DFT results

NiAs-type CoS, anion: S / r2SCAN / ΔE_hydrolysis (to H2S): 0.23 eV per H₂O
MgLu2S4 [Fd-3m] / r2SCAN / ΔE_hydrolysis (to H2S): -0.61 eV per H₂O
Zr2Sc2Li3S8 [P-3m1], anion: S / r2SCAN / ΔE_hydrolysis (to H2S): -1.37 eV per H₂O